{"compound": "hexagonal TaW2N3", "space_group": "P-62c", "system": "(0001)-plane biaxial strain: -1.2%", "method": "DFT (PBE)", "average volume per atom [Å^3/atom]": 10}
{"compound": "trigonal InAl5N6", "space_group": "P3m1", "system": "under biaxial strain of -2.4% in the (0001) plane, other dimensions fixed", "method": "HSE06@PBE", "calculated bandgap [eV]": 2.7}
{"compound": "tetragonal AuCl", "space_group": "P4_2/ncm", "method": "PET-MAD-S 1.6+D3(BJ) (machine-learned potential)", "isotropic shear modulus μ (Hill approximation) [GPa]": 4.16, "Hill Young's modulus EH [GPa]": 11.44, "elastic tensor component C11 [GPa]": 21.56, "elastic tensor component C12 [GPa]": 17.28, "elastic tensor component C13 [GPa]": 12.07, "elastic tensor component C33 [GPa]": 16.16}
{"compound": "orthorhombic Pb3CdSeTe3", "space_group": "Pmmm", "system": "-3.6% strain along the [010] axis, no transverse cell relaxation", "method": "DFT (PBE)", "longitudinal stress in uniaxial tension (+) or compression (−) [GPa]": -4.755}
{"compound": "trigonal NiPtAl3", "space_group": "P3m1", "method": "DFT (PBEsol)", "D(E) averaged from about 0.2 eV below to about 0.2 eV above EF [states/eV per atom]": 0.209}
{"compound": "tetragonal Mn6Ni2CN", "space_group": "P4/mmm", "method": "PET-OMat-S (machine-learned potential)", "average volume per atom [Å^3/atom]": 11}
{"compound": "monoclinic Sr4LaMn5O13", "space_group": "Pm", "method": "PBE+U", "highest spin moment of any atom [Bohr magnetons]": 3.870}
{"compound": "monoclinic WMo3N4", "space_group": "P2/m", "system": "+1% [010] uniaxial strain", "method": "DFT (PBEsol)", "a-axis lattice constant [angstrom]": 4.892, "unit-cell parameter b [angstrom]": 2.864, "unit-cell edge length c [angstrom]": 5.650, "crystal density [g/cm3]": 11.07, "nearest-neighbor distance averaged over all atoms [angstrom]": 2.160, "distance from tungsten to the closest atom in its first coordination shell [angstrom]": 2.156}
{"compound": "trigonal Ga4Te3S", "space_group": "P3m1", "system": "(0001)-plane biaxial strain: -1%", "method": "PBE+D3(BJ)", "remark": "without LO-TO splitting", "ω_max(Γ) [cm^-1]": 292}
{"compound": "tetragonal Sc5In2N7", "space_group": "I4/mmm", "system": "(110)-plane biaxial strain: +2%", "method": "DFT (r2SCAN)", "calculated bandgap [eV]": 0.7}
{"compound": "cubic HfZn", "space_group": "Pm-3m", "method": "DFT-LDA", "average volume per atom [Å^3/atom]": 17}
{"compound": "AgCu2Al", "space_group": "R3m", "method": "DFT (r2SCAN)", "a-axis lattice constant [angstrom]": 4.250, "unit-cell edge length c [angstrom]": 20.94, "crystal density [g/cm3]": 7.966, "nearest-neighbor distance averaged over all atoms [angstrom]": 2.536, "distance from copper to the closest atom in its first coordination shell [angstrom]": 2.433, "longest center-to-vertex distance in the Cu coordination polyhedron [angstrom]": 3.125}
{"compound": "hexagonal Zn3SeTe2", "space_group": "P6_3mc", "method": "DFT (PBE)", "average volume per atom [Å^3/atom]": 28}
{"compound": "In2Ga4AlSb7", "space_group": "Imm2", "method": "DFT (r2SCAN)", "effective mass of electrons [m₀]": 0.03}
{"compound": "WMo3S8", "space_group": "Pmm2", "system": "+1.8% shear strain between [100] and [010]", "method": "PBE+D3(BJ)", "remark": "without LO-TO splitting", "ω_max(Γ) [cm^-1]": 467}
{"compound": "orthorhombic Ag2PbGeTe4", "space_group": "Ama2", "method": "DFT (r2SCAN)", "enthalpy of formation [eV/atom]": -0.2}
{"compound": "tetragonal Sr2MoVO6", "space_group": "P4/mmm", "method": "PBEsol+U", "D(E) averaged from about 0.2 eV below to about 0.2 eV above EF [states/eV per atom]": 0.331}
{"compound": "Ti2BiAlO6", "space_group": "P4/mmm", "method": "SCAN", "remark": "doubtful: it includes the strain energy of another functional's geometry", "enthalpy of formation [eV/atom]": -2.3}
{"compound": "InGaSe2", "system": "atomically thin sheet", "method": "DFT (r2SCAN)", "remark": "doubtful", "electron affinity χ [eV]": 4.4}
{"compound": "cubic InCu", "space_group": "Pm-3m", "method": "PW91", "average volume per atom [Å^3/atom]": 18}
{"compound": "tetragonal RuCo2Pd", "space_group": "P4/mmm", "method": "PET-OMat-S (machine-learned potential)", "average volume per atom [Å^3/atom]": 13}
{"compound": "monoclinic TiSiO4", "space_group": "P2_1/c", "method": "DFT (PBEsol)", "average volume per atom [Å^3/atom]": 9}
{"compound": "rhombohedral TiWN2", "space_group": "R-3m", "method": "PET-OMAD-S (machine-learned potential)", "enthalpy of formation [eV/atom]": -1.0}
{"compound": "monoclinic CdSnO2", "space_group": "P2_1/m", "method": "rev-vdW-DF2", "mean Cd-site bond distance (CN = 4) [angstrom]": 2.306}
{"compound": "24R-SiC", "system": "+1.5% strain along the [11-20] axis, no transverse cell relaxation", "method": "DFT-LDA", "calculated direct gap Eg,dir [eV]": 2.825, "lab value": "unstrained SiC (3C, F-43m): smallest direct gap 6.0 eV (298 K)"}
{"compound": "hexagonal LaCl3", "system": "at 6 gigapascals", "method": "DFT (r2SCAN)", "volumetric strain [%]": -12.10}
{"compound": "trigonal CdHgSTe", "space_group": "P3m1", "system": "(0001)-plane biaxial strain: -0.5%", "method": "PBE0", "remark": "doubtful: the run may have ended in a false, metastable or unconverged electronic or spin state", "calculated direct gap Eg,dir [eV]": 0.676}
{"compound": "monoclinic Ni2Cu3", "space_group": "C2/m", "system": "(001)-plane biaxial strain: -4.5%", "method": "DFT (PBEsol)", "strain energy per atom [meV/atom]": 42.61, "mean in-plane stress (negative in compression) [GPa]": -14.29}
{"compound": "monoclinic BiNbTe4", "space_group": "P2_1/m", "system": "at 1 gigapascals", "method": "r2SCAN+D3(BJ)", "longest center-to-vertex distance in the Te coordination polyhedron [angstrom]": 3.707, "volumetric strain [%]": -2.848}
{"compound": "orthorhombic In2Ga2SeTe3", "space_group": "Fmm2", "method": "DFT-LDA", "a-axis lattice constant [angstrom]": 6.494, "unit-cell parameter b [angstrom]": 11.36, "unit-cell edge length c [angstrom]": 11.48, "crystal density [g/cm3]": 6.517, "nearest-neighbor distance averaged over all atoms [angstrom]": 2.711, "distance from gallium to the closest atom in its first coordination shell [angstrom]": 2.434}
{"compound": "orthorhombic PtNiGeSi", "space_group": "Pmc2_1", "method": "vdW-DF-C09", "D(E) averaged from about 0.2 eV below to about 0.2 eV above EF [states/eV per atom]": 0.254}
{"compound": "YNiCu", "space_group": "Imma", "method": "MACE-MPA-0 (machine-learned potential)", "remark": "without LO-TO splitting", "ω_max(Γ) [cm^-1]": 215}